Calculations on BiNb2Te3 in P-3m1, No. 164 with PBEsol (remark: doubtful: it includes the strain energy of another functional's geometry) yield a formation energy of 0.01 eV/atom. With PBEsol, we obtain for VFeCoRh in Pmmm, No. 47 a formation energy of -0.23 eV/atom. With r2SCAN+rVV10, we obtain for GaIn3As2Sb2 in Pm, No. 6 a formation energy of -0.23 eV/atom. With MACE-MPA-0 (machine-learned potential), we obtain for KGaGeO4 in C2, No. 5 a formation energy of -1.96 eV/atom. Calculations on Cd4MgIn3 in R-3m with PET-OMat-S (machine-learned potential) yield a formation energy of 0.02 eV/atom. With r2SCAN, we obtain for MoCo5 in Cmmm, No. 65 a formation energy of 0.14 eV/atom. In the lab, CuCl2 (C2/m) shows a formation enthalpy of -218 kJ/mol (298 K). Calculations on tolbachite (cupric chloride) with rev-vdW-DF2 yield a formation energy of -0.64 eV/atom. Calculations on LaNbB4 in P6/mmm, No. 191 with HSE06 yield a formation energy of -0.66 eV/atom. Calculations on Np2Pt2Tl in P4/mbm with r2SCAN (remark: not the ground state; doubtful: it includes the strain energy of another functional's geometry) yield a formation energy of -0.69 eV/atom. With r2SCAN, we obtain for ZrSiS4 in I4_1/a, No. 88 a formation energy of -1.10 eV/atom. With N12, we obtain for NiGeO3 in R-3, No. 148 (62% unlike-species pairs, R-3 ordering) (remark: not the ground state; doubtful: it includes the strain energy of another functional's geometry) a formation energy of -1.14 eV/atom. With r2SCAN, we obtain for YCoOsGe2 in I-4m2, No. 119 a formation energy of -0.52 eV/atom.